DFT results

Q: What does r2SCAN+rVV10 give for Zr₂InN MAX phase (0001)?
A: The surface energy is 2.06 J/m².